{"formula": "SnS/In2Se3-down vdW heterojunction", "xc": "r2SCAN+rVV10 with HSE06 band edges", "remark": "this method failed a lab check: barrier for holes", "valence band step from SnS to In2Se3-down [eV]": -0.383}